DFT results

r2SCAN+rVV10 gives the reaction O-H* + SiMe3(NHSiMe3) → O-SiMe3* + SiMe3(NH2) (first ligand exchange) on SiO2(101) surface (α-cristobalite) bearing 4.9 OH/nm² as single silanols (cell cross-section 1.63 nm² parallel to the surface) a R(H-N) in the transition-state geometry, new bond of 1.03 Å, a R(Si-O) in the transition-state geometry, new bond of 2.21 Å, a R(O-H) in the transition-state geometry, bond broken of 1.97 Å, a R(Si-N) in the transition-state geometry, bond broken of 1.90 Å and a lower bound on the TS imaginary frequency of 107 1/cm.